Calculated properties

Q: What does r2SCAN give for the 21 O atoms (those within 4 Å of the defect) at an O vacancy holding one H (charge -1; as H on metal; the missing O was bonded to 3 In and 1 Ga; nearest metals In at 1.6 Å, In at 1.8 Å, In at 2.2 Å, Zn at 3.5 Å and Ga at 3.6 Å) in InGaZnO4 with an amorphous structure (remark: not checked against measurements; a learned potential made the glass; metals trap two of the electrons, and in HSE06 such forms are almost never as stable as charge +1; without the cell's charged background, about 0.2 eV higher per unit of positive charge)?
A: The mean initial-state O 1s binding-energy shift (relative to the same atoms without the defect) is -0.03 eV.